Within DFT-PBEsol, PtNi3Ge2Si2 in Amm2 is found to have a bulk elastic modulus of 173 GPa.
Within PBEsol+U, Ba2AuO2Br in R-3m is found to have a V/N of 26.0 Å^3/atom.
Sr2AgAuCo2Si4 in C222 was studied in DFT (LDA), where its mean density of states in a window of roughly ±0.2 eV centred on EF equals 0.768 states/eV per atom, its electron spin polarization in an energy window around EF equals -23.48 % and its maximum spin magnetic moment on a single atom equals 0.838 μB.
Within r²SCAN+D3(BJ)+SOC, YRhC2 in C2 is found to have a mean density of states in a window of roughly ±0.4 eV centred on EF of 0.204 states/eV per atom.
Within PBEsol+DMFT, ZrCo2P2 in P-3m1 (at 3 GPa) is found to have a calculated band gap of 0.00 eV.
SrNiSO6 in P312 was studied in DFT-r2SCAN, where its ε(0) equals 10.7.
Within DFT-PBEsol, dibarium germanate in Ama2 is found to have an effective mass of electrons of 0.40 m_0.
Within MACE-MPA-0+D3(BJ) (machine-learned potential), wurtzite boron nitride ([1-100]–[11-20] shear strain: +1.12%) is found to have a min. optical phonon freq. at Γ (imag. as negative) of 485.6 1/cm.